DFT results

Compound  Space group  Case  Method  Remark  Result
LaPdHg  No. 189  geometry optimized at the r²SCAN level  r²SCAN + Boltzmann transport with a constant mean free path  this method missed its lab check; the bands' parts of the mean Hall coefficient nearly cancel, so unequal scattering could change even its sign  apparent carrier concentration from the magnitude of the mean Hall coefficient at 295 K 8.80 ×10²² cm⁻³; carrier Hall mobility normalised to a mean free path of 1 nm at 295 K 0.408 cm²/Vs
Nb$_{5}$Pd$_{4}$As$_{4}$  No. 87  geometry optimized at the r²SCAN level  HSE06 + Boltzmann transport with a constant mean free path  the same calculation in r2SCAN missed its lab check  apparent carrier concentration from the magnitude of the mean Hall coefficient at 295 K 1.33 ×10²² cm⁻³; carrier Hall mobility normalised to a mean free path of 1 nm at 295 K 1.80 cm²/Vs
Heusler CuAuZn$_{2}$  -  geometry optimized at the r²SCAN level  PBEsol + Boltzmann transport with a constant mean free path  the same calculation in r2SCAN missed its lab check; the lattice has imaginary phonons at 295 K in one or more functionals  apparent carrier concentration from the magnitude of the mean Hall coefficient at 295 K 12.8 ×10²² cm⁻³; carrier Hall mobility normalised to a mean free path of 1 nm at 295 K 0.607 cm²/Vs
YGa$_{2}$  No. 191  geometry optimized at the r²SCAN level  HSE06 + Boltzmann transport with a constant mean free path  the same calculation in r2SCAN missed its lab check; the lattice has imaginary phonons at 295 K in one or more functionals  apparent carrier concentration from the magnitude of the mean Hall coefficient at 295 K 8.46 ×10²² cm⁻³; carrier Hall mobility normalised to a mean free path of 1 nm at 295 K 0.475 cm²/Vs
Pd$_{5}$ZnP  No. 123  geometry optimized at the r²SCAN level  r²SCAN + Boltzmann transport with a constant mean free path  this method missed its lab check  apparent carrier concentration from the magnitude of the mean Hall coefficient at 295 K 2.61 ×10²² cm⁻³; carrier Hall mobility normalised to a mean free path of 1 nm at 295 K 1.57 cm²/Vs
Mo$_{2}$OsB$_{2}$  No. 58  DFT-r2SCAN optimised structure, c$_{0}$ < a$_{0}$ < b$_{0}$  LAK + Boltzmann transport with a constant mean free path  the same calculation in r2SCAN missed its lab check  apparent carrier concentration from the magnitude of the mean Hall coefficient at 295 K 7.09 ×10²² cm⁻³; carrier Hall mobility normalised to a mean free path of 1 nm at 295 K 0.728 cm²/Vs
Heusler Cu$_{2}$HfAl  -  geometry optimized at the r²SCAN level  PBEsol + Boltzmann transport with a constant mean free path  the same calculation in r2SCAN missed its lab check  apparent carrier concentration from the magnitude of the mean Hall coefficient at 295 K 2.74 ×10²² cm⁻³; carrier Hall mobility normalised to a mean free path of 1 nm at 295 K 1.94 cm²/Vs
Ta$_{2}$Si  No. 140  geometry optimized at the r²SCAN level  r²SCAN with spin–orbit coupling + Boltzmann transport with a constant mean free path  the same calculation in r2SCAN missed its lab check  apparent carrier concentration from the magnitude of the mean Hall coefficient at 295 K 0.849 ×10²² cm⁻³; carrier Hall mobility normalised to a mean free path of 1 nm at 295 K 3.14 cm²/Vs
MoPt$_{2}$Si$_{3}$  No. 26  crystal structure from r2SCAN, cell edges a, c, b in order of increasing length  r²SCAN with spin–orbit coupling + Boltzmann transport with a constant mean free path  the same calculation in r2SCAN missed its lab check; so anisotropic that a polycrystal's value can lie far from the mean  apparent carrier concentration from the magnitude of the mean Hall coefficient at 295 K 7.81 ×10²² cm⁻³; carrier Hall mobility normalised to a mean free path of 1 nm at 295 K 0.314 cm²/Vs
ScPtGe  No. 62  r2SCAN-relaxed structure, b < a < c  r²SCAN with spin–orbit coupling + Boltzmann transport with a constant mean free path  the same calculation in r2SCAN missed its lab check; so anisotropic that a polycrystal's value can lie far from the mean  apparent carrier concentration from the magnitude of the mean Hall coefficient at 295 K 2.51 ×10²² cm⁻³; carrier Hall mobility normalised to a mean free path of 1 nm at 295 K 1.30 cm²/Vs
ordered PtCd$_{0.5}$Zn$_{0.5}$  No. 123  geometry optimized at the r²SCAN level  LAK + Boltzmann transport with a constant mean free path  the same calculation in r2SCAN missed its lab check  apparent carrier concentration from the magnitude of the mean Hall coefficient at 295 K 4.36 ×10²² cm⁻³; carrier Hall mobility normalised to a mean free path of 1 nm at 295 K 1.24 cm²/Vs
Y$_{2}$Cu$_{2}$In  No. 127  geometry optimized at the r²SCAN level  r²SCAN + Boltzmann transport with a constant mean free path  this method missed its lab check  apparent carrier concentration from the magnitude of the mean Hall coefficient at 295 K 4.90 ×10²² cm⁻³; carrier Hall mobility normalised to a mean free path of 1 nm at 295 K 0.962 cm²/Vs
B2 ScCu  Pm-3m  r2SCAN structure  LAK + Boltzmann transport with a constant mean free path  the same calculation in r2SCAN missed its lab check  apparent carrier concentration from the magnitude of the mean Hall coefficient at 295 K 16.3 ×10²² cm⁻³; carrier Hall mobility normalised to a mean free path of 1 nm at 295 K 0.432 cm²/Vs
Hg$_{2}$AsF$_{6}$  No. 12  crystal structure from r2SCAN, cell edges a, c, b in order of increasing length  LAK + Boltzmann transport with a constant mean free path  the same calculation in r2SCAN missed its lab check; without dispersion, so weakly bound layers or chains may lie too far apart; so anisotropic that a polycrystal's value can lie far from the mean; numerically unsure, as it hardly conducts in one direction  apparent carrier concentration from the magnitude of the mean Hall coefficient at 295 K 0.229 ×10²² cm⁻³
Lu3Ni8Al  P63/mmc  r2SCAN structure  HSE06 + Boltzmann transport with a constant mean free path  the same calculation in r2SCAN missed its lab check  apparent carrier concentration from the magnitude of the mean Hall coefficient at 295 K 2.45 ×10²² cm⁻³; carrier Hall mobility normalised to a mean free path of 1 nm at 295 K 1.37 cm²/Vs
ZrCu$_{2}$Zn  No. 225  geometry optimized at the r²SCAN level  HSE06 + Boltzmann transport with a constant mean free path  the same calculation in r2SCAN missed its lab check  apparent carrier concentration from the magnitude of the mean Hall coefficient at 295 K 1.64 ×10²² cm⁻³; carrier Hall mobility normalised to a mean free path of 1 nm at 295 K 2.29 cm²/Vs
Zr$_{2}$Cd  No. 139  geometry optimized at the r²SCAN level  r²SCAN with spin–orbit coupling + Boltzmann transport with a constant mean free path  the same calculation in r2SCAN missed its lab check  apparent carrier concentration from the magnitude of the mean Hall coefficient at 295 K 2.19 ×10²² cm⁻³; carrier Hall mobility normalised to a mean free path of 1 nm at 295 K 2.19 cm²/Vs
Hf5Sn4  P63/mcm  r2SCAN structure  PBEsol + Boltzmann transport with a constant mean free path  the same calculation in r2SCAN missed its lab check; so anisotropic that a polycrystal's value can lie far from the mean  apparent carrier concentration from the magnitude of the mean Hall coefficient at 295 K 1.92 ×10²² cm⁻³; carrier Hall mobility normalised to a mean free path of 1 nm at 295 K 1.40 cm²/Vs
Zr3Cu4Si6  I4/mmm  r2SCAN structure  LAK + Boltzmann transport with a constant mean free path  the same calculation in r2SCAN missed its lab check; so anisotropic that a polycrystal's value can lie far from the mean  apparent carrier concentration from the magnitude of the mean Hall coefficient at 295 K 1.34 ×10²² cm⁻³; carrier Hall mobility normalised to a mean free path of 1 nm at 295 K 1.92 cm²/Vs
BaPd2Bi2  P21/m  r2SCAN structure, axes b < a < c  PBEsol + Boltzmann transport with a constant mean free path  the same calculation in r2SCAN missed its lab check; without dispersion, so weakly bound layers or chains may lie too far apart; so anisotropic that a polycrystal's value can lie far from the mean  apparent carrier concentration from the magnitude of the mean Hall coefficient at 295 K 3.52 ×10²² cm⁻³; carrier Hall mobility normalised to a mean free path of 1 nm at 295 K 0.959 cm²/Vs
Li$_{3}$Tl  No. 225  geometry optimized at the r²SCAN level  LAK + Boltzmann transport with a constant mean free path  the same calculation in r2SCAN missed its lab check  apparent carrier concentration from the magnitude of the mean Hall coefficient at 295 K 10.0 ×10²² cm⁻³; carrier Hall mobility normalised to a mean free path of 1 nm at 295 K 0.604 cm²/Vs
PdSn  Pnma  r2SCAN structure, axes b < a < c  r²SCAN + Boltzmann transport with a constant mean free path  this method missed its lab check  apparent carrier concentration from the magnitude of the mean Hall coefficient at 295 K 4.10 ×10²² cm⁻³; carrier Hall mobility normalised to a mean free path of 1 nm at 295 K 0.907 cm²/Vs
tetragonal WB  -  geometry optimized at the r²SCAN level  r²SCAN with spin–orbit coupling + Boltzmann transport with a constant mean free path  the same calculation in r2SCAN missed its lab check  apparent carrier concentration from the magnitude of the mean Hall coefficient at 295 K 4.52 ×10²² cm⁻³; carrier Hall mobility normalised to a mean free path of 1 nm at 295 K 1.27 cm²/Vs
Ta$_{3}$Be$_{2}$  No. 127  geometry optimized at the r²SCAN level  HSE06 + Boltzmann transport with a constant mean free path  the same calculation in r2SCAN missed its lab check  apparent carrier concentration from the magnitude of the mean Hall coefficient at 295 K 4.93 ×10²² cm⁻³; carrier Hall mobility normalised to a mean free path of 1 nm at 295 K 1.32 cm²/Vs
Zr$_{3}$O  No. 182  geometry optimized at the r²SCAN level  r²SCAN + Boltzmann transport with a constant mean free path  this method missed its lab check; so anisotropic that a polycrystal's value can lie far from the mean  apparent carrier concentration from the magnitude of the mean Hall coefficient at 295 K 2.67 ×10²² cm⁻³; carrier Hall mobility normalised to a mean free path of 1 nm at 295 K 1.11 cm²/Vs
HfNiGa  No. 189  geometry optimized at the r²SCAN level  HSE06 + Boltzmann transport with a constant mean free path  the same calculation in r2SCAN missed its lab check; may not be converged; so anisotropic that a polycrystal's value can lie far from the mean; numerically unsure, as it hardly conducts in one direction  apparent carrier concentration from the magnitude of the mean Hall coefficient at 295 K 2.31 ×10²² cm⁻³
LaNiBN  No. 129  geometry optimized at the r²SCAN level  HSE06 + Boltzmann transport with a constant mean free path  the same calculation in r2SCAN missed its lab check  apparent carrier concentration from the magnitude of the mean Hall coefficient at 295 K 4.09 ×10²² cm⁻³; carrier Hall mobility normalised to a mean free path of 1 nm at 295 K 1.13 cm²/Vs
Chevrel-type CdMo$_{6}$Se$_{8}$  -  geometry optimized at the r²SCAN level  r²SCAN with spin–orbit coupling + Boltzmann transport with a constant mean free path  the same calculation in r2SCAN missed its lab check  apparent carrier concentration from the magnitude of the mean Hall coefficient at 295 K 0.629 ×10²² cm⁻³; carrier Hall mobility normalised to a mean free path of 1 nm at 295 K 1.94 cm²/Vs
Y3Pd2Si3  Cmcm  r2SCAN structure, axes a < b < c  PBEsol + Boltzmann transport with a constant mean free path  the same calculation in r2SCAN missed its lab check; so anisotropic that a polycrystal's value can lie far from the mean  apparent carrier concentration from the magnitude of the mean Hall coefficient at 295 K 1.87 ×10²² cm⁻³; carrier Hall mobility normalised to a mean free path of 1 nm at 295 K 1.05 cm²/Vs
AuCd3  P63cm  r2SCAN structure  HSE06 + Boltzmann transport with a constant mean free path  the same calculation in r2SCAN missed its lab check  apparent carrier concentration from the magnitude of the mean Hall coefficient at 295 K 5.42 ×10²² cm⁻³; carrier Hall mobility normalised to a mean free path of 1 nm at 295 K 0.730 cm²/Vs
MgNi$_{6}$Ge$_{6}$  No. 191  geometry optimized at the r²SCAN level  r²SCAN + Boltzmann transport with a constant mean free path  this method missed its lab check; so anisotropic that a polycrystal's value can lie far from the mean  apparent carrier concentration from the magnitude of the mean Hall coefficient at 295 K 2.32 ×10²² cm⁻³; carrier Hall mobility normalised to a mean free path of 1 nm at 295 K 2.06 cm²/Vs
PtPb$_{2}$  No. 140  geometry optimized at the r²SCAN level  HSE06 + Boltzmann transport with a constant mean free path  the same calculation in r2SCAN missed its lab check; the mean Hall coefficient's sign depends on the scattering that is assumed  apparent carrier concentration from the magnitude of the mean Hall coefficient at 295 K 21.2 ×10²² cm⁻³; carrier Hall mobility normalised to a mean free path of 1 nm at 295 K 0.221 cm²/Vs